| compound | system | theory | remark | result |
|---|---|---|---|---|
| Pca2_1 HfO2 (101) slab in vacuum (8 cation layers) | top and bottom surfaces each losing 3 O per 36 Å² cell and gaining 2 F per O lost, polar direction c | r2SCAN+rVV10 | not checked against measurements; it may have no barrier to the lower form; only metastable | mean bond length of F bound to 1 cation (at the polarization's negative face) 1.87 Å; mean Bader charge of F bound to 1 cation (at the polarization's negative face) -0.64 e; mean M–(μ_2-F) bond distance on the face with negative bound charge 2.12 Å; average Bader charge of 2-fold cation-coordinated fluorine at the negatively polarized surface -0.74 e; mean M–(μ_3-O) bond distance on the face with negative bound charge 2.08 Å; average Bader charge of 3-fold cation-coordinated oxygen at the negatively polarized surface -1.29 e |
| Pca2_1 ZrO2 (101) slab in vacuum (8 cation layers) | polar axis [001], HF-covered surfaces (3 HF/37 Å² each) | r2SCAN+rVV10 | not checked against measurements; it may have no barrier to the lower form; only metastable | mean bond length of F bound to 1 cation (at the polarization's negative face) 1.97 Å; mean Bader charge of F bound to 1 cation (at the polarization's negative face) -0.73 e; mean M–(μ_2-F) bond distance on the face with negative bound charge 2.13 Å; average Bader charge of 2-fold cation-coordinated fluorine at the negatively polarized surface -0.78 e; mean M–(μ_3-O) bond distance on the face with negative bound charge 2.10 Å; average Bader charge of 3-fold cation-coordinated oxygen at the negatively polarized surface -1.30 e |
| suspended 4-cation-layer-thick TiO2 membrane cut parallel to the (101) plane of anatase (I41/amd) | 4 adsorbed HF per face in a 2×1 cell (39 Å²) | r2SCAN+rVV10 | not checked against measurements; some molecules are loosely bound and turn easily; sensitive to the arrangement of H | mean bond length of F bound to 1 cation (at the face with the lower vacuum level) 1.87 Å; mean Bader charge of F bound to 1 cation (at the face with the lower vacuum level) -0.70 e; mean bond distance from F to its 2 nearest-neighbor cations at the surface where the vacuum level is lower 2.01 Å; mean Bader partial charge of F with cation coordination number 2 at the lower-vacuum-level termination -0.72 e; mean Bader charge of FH bound to no cations (at the face with the lower vacuum level) -0.01 e; mean bond distance from O to its 2 nearest-neighbor cations at the surface where the vacuum level is lower 1.87 Å |
| freestanding (110)-oriented cubic fluorite CeO2 (Fm-3m) film 8 cation layers thick | 4 HF adsorbed on each surface per 42 Å² cell | r2SCAN+rVV10 | not checked against measurements | mean d(cation–F) for 1-coordinate F at the surface 2.13 Å; mean q_Bader of surface F bound to 1 cation -0.70 e; mean bond distance from surface F to its 3 nearest-neighbor cations 2.42 Å; ⟨q_Bader⟩ of surface F_3c -0.76 e; mean bond distance from surface O to its 3 nearest-neighbor cations 2.24 Å; ⟨q_Bader⟩ of surface O_3c -1.12 e |